* RhFeTaTi in F4̄3m: DFT-LDA ΔHf -0.39 eV atom⁻¹
* CoNbTaTi in F4̄3m: MACE-MPA-0 (machine-learned potential) ΔHf -0.09 eV atom⁻¹